Formula & System & Method & Remark & Mean energy of the second-lowest majority-spin Mo d level in the conduction band above the valence band edge [eV] & Minimum energy of the second-lowest majority-spin Mo d band within the conduction band, measured from the valence-band edge [eV] & top of the second-lowest majority-spin Mo d level in the conduction band above the valence band edge [eV] & Filling of the second-lowest majority-spin Mo d level in the conduction band [%] & on-site Mo contribution to the second-lowest majority-channel Mo d state in the conduction band [%] \\
\hline
MgZnO2 (Pmc2₁) with 6.25% Mo substitution for Mg (1.3×10²¹ cm⁻³) & ordered alloy, periodic array of neutral dopants, at the undoped r2SCAN lattice, site symmetry 1, no spin-orbit coupling & HSE06 on r2SCAN geometries & not checked against measurements; another form is close in energy, and other methods may prefer it & 5.72 & 5.65 & 5.75 & 0.0 & 52 \\